DFT results

At the HSE06 level, Sc3GaO6 (space group P-3m1) (on the lattice of Sc3InO6) shows a calculated smallest direct gap of 3.599 eV.
At the mBJ level, ordered Cs0.5Li0.5I (space group No. 129) (uniaxial strain ε = +1.5% along [001]) shows a calculated smallest direct gap of 5.225 eV.
According to r2SCAN+D3(BJ), KNa4CuO2Se (space group No. 123) has a calculated smallest direct gap of 2.072 eV.
According to HSEsol, CuAuCdGeS3Te (space group No. 1) has a calculated smallest direct gap of 0.853 eV.
According to r2SCAN+D3(BJ), PCl2Br (space group No. 1) has a calculated smallest direct gap of 2.847 eV.
According to r2SCANh, geikielite (magnesium titanate) (space group No. 148) has a calculated smallest direct gap of 4.991 eV. Experimentally, it has a band gap of 3.7 eV (298 K).
At the HSE06 level, lanthanum yttrium oxide (space group No. 164) shows a calculated smallest direct gap of 5.525 eV.
According to TPSS, cesium azide (space group No. 123) has a calculated smallest direct gap of 4.176 eV.
At the HSE06 level, aluminum tetraoxycarbide (space group No. 36) (uniaxial strain ε = +1.5% along [001]) shows a calculated smallest direct gap of 5.231 eV, an energy relative to the unstrained cell of 1.463 meV/atom and a uniaxial stress, positive in tension of 2.553 GPa.
According to HSE06, Al2PSb (space group Pmc21) (-1.2% uniaxial strain along [001]) has a calculated smallest direct gap of 1.455 eV.
At the HSE06 level, ZnTe (space group F-43m) (-1.5% biaxial strain in the (001) plane, other dimensions held) shows a calculated smallest direct gap of 2.390 eV. In experiments on unstrained ZnTe (F-43m), the band gap is 2.3 eV (300 K).
According to B1WC, Al5P4Sb (space group I-4) (-3% biaxial strain in the (001) plane) has a calculated smallest direct gap of 2.127 eV.
According to HSE06, Ti2PtNiGe2 (space group No. 160) has a calculated smallest direct gap of 1.702 eV.
According to GW (G0W0@HSE06), bulk Janus 3R-MoSSe (-0.75% equibiaxial strain in (0001)) has a calculated smallest direct gap of 2.259 eV.
According to HSE06, Sc2Si2S7 (space group No. 12) has a calculated smallest direct gap of 2.809 eV.
At the r2SCAN level, GaAl5PAs5 (space group P3m1) (-2.4% biaxial strain in the (0001) plane) shows a calculated smallest direct gap of 2.043 eV.